DFT results

- SrSiAs2 (I-42d): r²SCAN G-modulus 21 GPa, tensile modulus 55 GPa
- Sb7Te (R-3m): r2SCAN+rVV10 G-modulus 10 GPa, tensile modulus 27 GPa
- TlScTeO6 (P321): r²SCAN G-modulus 54 GPa, tensile modulus 145 GPa
- Cs2LiPO4 (Cmc2_1): r²SCAN G-modulus 15 GPa, tensile modulus 39 GPa
- Li2TeF6 (P-31m): r²SCAN G-modulus 35 GPa, tensile modulus 88 GPa
- Ta2NbVC4 (Pmmn): r²SCAN G-modulus 208 GPa, tensile modulus 511 GPa
- CsHf2PTe2 (P-3m1): r2SCAN+rVV10 G-modulus 34 GPa, tensile modulus 87 GPa
- Rb2Mg3Mo6O16 (P6_3/mmc): r²SCAN G-modulus 53 GPa, tensile modulus 139 GPa
- CaN4 (Cmmm): r²SCAN G-modulus 14 GPa, tensile modulus 38 GPa
- CrV3MoO12 (C2): r2SCAN+U G-modulus 52 GPa, tensile modulus 126 GPa
- BaRuO4 (P2_1/c): r²SCAN G-modulus 18 GPa, tensile modulus 49 GPa
- FeCoAlGe (F-43m): r²SCAN G-modulus 108 GPa, tensile modulus 268 GPa